Calculated properties

With r2SCAN+D3(BJ), we obtain for the Pb$_\text{Sn}$ defect in S$_2$Se$_2$SnW [#187] (1 out of 4) a substitution energy of 0.8 eV.
Calculations on Hf substituting for W in VWCr2 [P4/mmm] (1 in 8) with r²SCAN yield a substitution energy of 1.0 eV.
Calculations on the Zr$_\text{Ti}$ defect in C$_2$Nb$_2$Ti [#15] (1 out of 6) with OFR2 (remark: doubtful: it includes the strain energy of another functional's geometry) yield a substitution energy of 0.2 eV.
Calculations on the P$_\text{Se}$ defect (next to 3 Cd and 1 Zn) in Cd$_3$S$_5$Se$_3$Zn$_5$ [#6] (1 out of 6) with PBEsol (remark: doubtful) yield a substitution energy of 1.7 eV.
With LDA, we obtain for Si substituting for Sb in Sn2Sb2Se5 [P-3m1] (1 in 8) (remark: doubtful: it includes the strain energy of another functional's geometry) a substitution energy of 0.5 eV.
Calculations on phosphorus on the sulfur site in tetragonal In2CuAsS2 [I-4m2] (substituted fraction x = 1/10) with HSE06 (remark: doubtful: it includes the strain energy of another functional's geometry) yield a substitution energy of 1.8 eV.
With PBEsol, we obtain for Sb substituting for Bi in Sc2PBi [P63/mmc] (1 in 8) a substitution energy of -0.4 eV.
Calculations on the Al$_\text{Sn}$ defect (site 1 of 2) in InLa$_{12}$Sn$_3$ [#123] (1 out of 6) with PET-MAD-S 1.6 (machine-learned potential) yield a substitution energy of 1.2 eV.
With PBEsol, we obtain for the Pd$_\text{Ir}$ defect in CuGe$_2$IrLa [#119] (1 out of 5) a substitution energy of -0.6 eV.
Calculations on the W$_\text{Ta}$ defect in NiRhTaZn [#119] (1 out of 8) with SOGGA (remark: doubtful: it includes the strain energy of another functional's geometry) yield a substitution energy of 1.3 eV.
With PBEsol, we obtain for Gd substituting for Mo in alpha-MoB2 [P6/mmm] (1 in 8) a substitution energy of -1.1 eV.
Calculations on the Mg$_\text{Ge}$ defect in NbGe$_2$ (niobium digermanide) [#153] (1 out of 18) with MACE-MPA-0 (machine-learned potential) yield a substitution energy of 0.5 eV.
Calculations on the Rh$_\text{Y}$ defect in M'-yttrium tantalate [#13] (1 out of 4) with r2SCAN+D3(BJ)+SOC yield a substitution energy of 9.5 eV.
Calculations on the Sb$_\text{Se}$ defect (site 2 of 4) in ordered In$_{0.25}$Ga$_{0.75}$Se [#25] (1 out of 16) with r2SCAN+rVV10 (remark: doubtful: it includes the strain energy of another functional's geometry) yield a substitution energy of 2.3 eV.
Calculations on the Mg$_\text{Zn}$ defect in Zn$_2$SiO$_4$ (zinc silicate) [#122] (1 out of 8) with r²SCAN yield a substitution energy of -2.8 eV.
Calculations on the Bi$_\text{Si}$ defect (site 1 of 2) in CsSiTe$_3$ [#9] (1 out of 8) with LDA (remark: doubtful: it includes the strain energy of another functional's geometry) yield a substitution energy of 1.1 eV.
Calculations on the C$_\text{N}$ defect (site 2 of 7) in AlN$_7$Sc$_5$Y [#8] (1 out of 14) with PBEsol (remark: doubtful: it relaxed to a cell whose proportions differ from the given one's by over 8%) yield a substitution energy of 3.9 eV.
With r2SCAN+D3(BJ)-ATM, we obtain for the O$_\text{P}$ defect (site 3 of 3) in AsIn$_4$P$_2$Sb [#25] (1 out of 8) (remark: doubtful) a substitution energy of -0.9 eV.
Calculations on the Co$_\text{Pd}$ defect in Fe$_3$Ni$_3$PdPt [#99] (1 out of 4) with r²SCAN yield a substitution energy of 0.1 eV.
With r²SCAN, we obtain for the Pb$_\text{In}$ defect in Ag$_7$In [#225] (1 out of 4) (remark: doubtful) a substitution energy of 0.8 eV.
Calculations on the P$_\text{C}$ defect (site 1 of 4) in C$_4$Hf$_5$N$_2$Zr [#156] (1 out of 16) with PET-OMAD-S (machine-learned potential) yield a substitution energy of 1.5 eV.
With HSE06, we obtain for Cr substituting for Nb (site 1 of 2) in ZrNb2MoS8 [P3m1] (1 in 6) (remark: doubtful: it includes the strain energy of another functional's geometry) a substitution energy of 1.9 eV.
Calculations on F substituting for O (site 2 of 4) in SiO2 [Pmma] (1 in 24) with SevenNet-l3i5 (machine-learned potential) (remark: doubtful: the cell's symmetry or starting geometry may have kept it from a lower structure) yield a substitution energy of 1.9 eV.
With HSE06, we obtain for the Mn$_\text{Ru}$ defect (13-fold site) in MoRu$_3$Si$_2$ [#123] (1 out of 12) (remark: doubtful: the cell isn't fully relaxed) a substitution energy of 2.6 eV.